Compound & Space group & Method & Result \\
\hline
ErPdGa$_{2}$(010) & Cmcm & PET-MAD & MLIP molecular adsorption energy of CH$_{4}$ (MLIP-relaxed structures) -0.31 eV \\
ZrBeSi & P6$_{3}$/mmc & r²SCAN+rVV10 & cell volume per atom 14.5 Å³ per atom \\
BaSr(CO$_{3}$)$_{2}$ & P2$_{1}$/m & r2SCAN & cell volume per atom 14.1 Å³ per atom \\
KNb(BO$_{3}$)$_{2}$ & R$\bar{3}$ & r²SCAN+rVV10 & D$_{calc}$ 3.39 g/cm³; decomposition energy ΔE$_{d}$ (compound minus competing phases) 31 meV per atom; atomization energy per atom 6.45 eV/atom \\
SiH2(NMe2)2, 100 °C & - & B3LYP-D3(BJ) saddle energies with OrbMol vibrations in transition-state theory and a hole-coating simulation & log10 of the saturation exposure for the hole, in Pa·s 5.42; log10 fractional coverage, slower-reacting surface -8.90 \\
SrYPd2 & P4/mmm & r2SCAN & computed band-gap energy 0.00 eV \\
Mg$_{2}$Ir$_{5}$GeB$_{2}$ & P4/mbm & a learned potential, on slabs that it relaxed and DFT didn't & average surface energy of the equilibrium crystal shape from slabs relaxed with a machine-learned potential rather than DFT 2.33 J/m2; area fraction of the dominant facet family in the Wulff shape (MLIP-relaxed slabs, no DFT relaxation) 35 %; Wulff shape flatness (MLIP-relaxed slabs, no DFT relaxation) 1; elongation of the equilibrium crystal shape from slabs relaxed with a machine-learned potential rather than DFT 1.1; Wulff shape sphericity (MLIP-relaxed slabs, no DFT relaxation) 0.95 \\
YPd$_{3}$S$_{4}$ & Pm$\bar{3}$n & r²SCAN+rVV10 & cell volume per atom 18.4 Å³ per atom \\